{"formula": "4H-silicon carbide", "case": "Mo_Si defect, 4H polytype, charge -1, spin 3/2, on the quasi-cubic site of Si, about Cs symmetry, nucleus: Si with 4 C at 1.84 to 1.90 Å, 3.09 Å from the atom with the most spin, mean of 2 alike", "xc": "r2SCAN on HSE06 geometries", "remark": "the isotropic part lacks core polarization", "isotropic HFCC of ²⁹Si [MHz]": -23.0, "anisotropic ²⁹Si hyperfine constant b (A∥ = a + 2b) [MHz]": -0.80}